Simulation summary

When Al<sub>4</sub>InN<sub>2</sub>P<sub>3</sub> (R3m) is calculated with hybrid DFT (HSE06), the calculated smallest direct gap is 0.605 eV and the hole mass (harmonic mean over directions) is 0.354 m_e.

We ran hybrid DFT (HSE06) on ZnHg<sub>2</sub>MgTe<sub>4</sub> (P3m1) and found that its calculated smallest direct gap is 0.860 eV.